Calculated properties

Formula  Case  Functional  Remark  Result
gaseous HfCl3(NH2)  name: amidotrichlorohafnium  G0W0@ωB97X-D3(BJ)//ωB97X-D3(BJ)  not checked against measurements  binding energy of occupied level 7, counted from the highest, with levels of like energy grouped 13.6 eV; binding energy of occupied level 8, counted from the highest, with levels of like energy grouped 14.4 eV; binding energy of occupied level 9, counted from the highest, with levels of like energy grouped 17.2 eV; binding energy of occupied level 10, counted from the highest, with levels of like energy grouped 24.6 eV; binding energy of occupied level 11, counted from the highest, with levels of like energy grouped 26.7 eV
cubic BN (F-43m) with Se/(Se+N) = 1.56% (1.3×10²¹ cm⁻³)  neutral dopants in a periodic supercell, undoped r2SCAN lattice parameters, without SOC  TASK on r2SCAN geometries  not checked against measurements  number of conduction-band electrons per donor 1
the reaction Al(acac)Cl* → AlCl* + acac* on Al/Ru-terminated RuAl(110)  acac: acetylacetonate  optB88-vdW//rev-vdW-DF2  this method puts whole depositions too far uphill  reaction energy with each species adsorbed separately 0.63 eV
Si-site vacancy close to the SiO₂/Si₀.₅Ge₀.₅(001) interface with relaxed Si₀.₅Ge₀.₅  4.9 Å from interface 2 on the Si₀.₅Ge₀.₅ side, at a site with 2 Ge and 2 Si nearest neighbours  HSE06  one site in one model; the defect moves or rebonds away from this site; its rebonding leaves an atom further out short of a bond  net spin magnetic moment in charge state -2 0.00 Bohr magnetons; d_min(Si–Si) across the vacancy, q = -2 2.36 angstrom
vacant N site near the boundary between Al₂SiO₅ and GaN(0001)  6.2 Å into GaN from interface 2, N-polarity (0001̄) face of GaN touching Al₂SiO₅, 4 bonds to Ga  HSE06  one site in one model  net spin magnetic moment in charge state +1 0.00 Bohr magnetons; d_min(Ga–Ga) across the vacancy, q = +1 3.12 angstrom
vacancy-compensated Tm-doped Hf₀.₅Zr₀.₅O₂ (monoclinic, P21/c) with 12.5% Tm on cation sites and 3.12% vacancies on O sites  fully relaxed, single Hf₁₄Zr₁₄Tm₄O₆₂ SQS  r2SCAN+rVV10  not checked against measurements; 4f levels left out  calculated band gap Eg (counting any defect levels) 4.02 eV
adsorbed Mn monomer on Ag(111) stretched biaxially by 1.5%  -  RPBE  not checked against measurements  lowest hopping diffusion barrier 0.041 eV
silicon (100) surface in the 2×1 reconstruction with one hydrogen atom bonded to each dimer atom  C atom (in C4H12N2Sb; bonded to 3 H and N; one of 4 alike) of the adsorbed product of the step Si-H* + Sb(NMe2)3 → Si-Sb(NMe2)2* + HNMe2, adsorbate coverage of 0.85 per nm²  r2SCAN ΔSCF on r2SCAN+rVV10 geometries  its lab check passed, but had no case like this; the product may have lower forms; less sure, as electrons probably drifted into a level that the hole pulls down  C 1s core-level binding energy (CLBE, from the surface's pre-adsorption vacuum level, aligned to one measured peak) 289.98 eV